Calculated properties

Q: What does PBEsol give for Y₂Ni₈InSnAl₄ (C2/m)?
A: The polycrystalline longitudinal sound velocity is 4.884 km/s, the v_t (polycrystal) is 2.586 km/s and the Debye temperature from elastic constants is 347.2 K.

Q: What does rVV10 give for HfNAt (Pmmn)?
A: The lowest zone-centre optic mode frequency (negative when imaginary) is 32.68 cm-1.

Q: What does N12 give for a substitutional chromium impurity at the tin site (Cr_Sn) in Ti₃Sn (Pm3̄m) (1 out of 8)?
A: The mean density of states in a window of roughly ±0.4 eV centred on E_F is 1.410 states/eV per atom.

Task: estimate the sX-LDA result for IrRhAl₂(110) (Fm3̄m) (4.2-Å-thick slab).
Answer: calculated bandgap 0.0 eV

Q: What does MACE-MPA-0 (machine-learned potential) give for RuNi4Ga5 (P4/mmm)?
A: The ΔH_f is -0.4 eV/atom.

Task: estimate the LDA result for a (112̄0) slab of LiSbO₃ (lithium antimonate) (R3̄c) (10.4-Å-thick slab).
Answer: valence band maximum below the vacuum level 7.7 eV

Q: What does EAM (force field) give for Ta₄W₃Mo₄ (C2/m)?
A: The average volume per atom is 16 A^3/atom.

Q: What does r2SCAN give for a substitutional zinc impurity at the mercury site (Zn_Hg) (site 1 of 4) in Cd₃Hg₄Te₇ (Cm) (1 out of 8)?
A: The lattice parameter a is 32.99 angstrom, the b is 4.622 angstrom, the c-axis lattice parameter is 6.526 angstrom, the mean dopant–neighbour distance over the 4 closest atoms is 2.676 angstrom and the relative change in volume per atom is -1.556 %.